Computed values

At the HSE06 + SOC level, a CdSe/Zn0.25Cd0.75Se heterostructure, coherently strained to (001)-oriented GaSb shows a conduction band lineup (second layer measured from the first layer) of 0.119 eV, a valence band lineup (first layer measured from the second layer) of -0.056 eV, a calculated band gap of the first layer of 1.388 eV and a calculated band gap of the second layer of 1.450 eV.

According to HSE06 + SOC, In0.3125Ga0.6875As/InAs0.125P0.875 on InP(001) has a conduction band lineup (second layer measured from the first layer) of 0.223 eV, a valence band lineup (first layer measured from the second layer) of 0.422 eV, a calculated band gap of the first layer of 0.589 eV and a calculated band gap of the second layer of 1.234 eV.